First-principles data

When substitutional iron on the aluminum site in In2AlAs3 (P21) (1 out of 4) is calculated with DD-r2SCANH, the computed widest gap near the Fermi level is 0.769 eV, the computed gap between filled and empty levels is 0.769 eV, the net spin moment of the cell is 5 μB and the largest spin moment on one atom is 3.717 μB.
When Ag2ZnCoTeO6 (C2) is calculated with r2SCAN+rVV10 (remark: doubtful: it includes the strain energy of another functional's geometry), the energy of mixing from Ag2Zn2TeO6 and Ag2Co2TeO6 in the C2/m structure is -0.016 meV/atom.
We ran PBEsol on Ca2LaInSe3S (Pm) and found that its transverse speed of sound in a polycrystal is 2.220 km/s and its elastic Debye temperature is 247.0 K.
We ran HSE06+D3(BJ) on neutral antisite platinum on the niobium sublattice in HfNbPtS6 (P3m1) (36-atom supercell, referenced to the pure elements) (remark: doubtful: it includes the strain energy of another functional's geometry) and found that its formation energy is 2.8 eV.
We ran rev-vdW-DF2 on the (110) surface of CaY2Ru (P4/mmm) (4.8 Å film) (remark: doubtful: it includes the strain energy of another functional's geometry) and found that its surface energy is 0.9 J/m².
We ran MACE-MPA-0 (machine-learned potential) on a neutral O vacancy (site 1 of 6) in Mg2CuTeO6 (P1) (30-atom cell, from the pure elements) (remark: doubtful) and found that its formation energy is 2.5 eV.
When TiMo5PtAl (Pmm2) is calculated with HSE06, the computed band gap is 0.0 eV.
When the (11-20) surface of Ba2AuO2Br (R-3m) (6.4 Å film) is calculated with HSE06, the mean distance to the nearest neighbour is 2.359 Å, the distance between the film's outermost nuclei is 4.616 Å and the shortest distance between two atoms is 1.994 Å.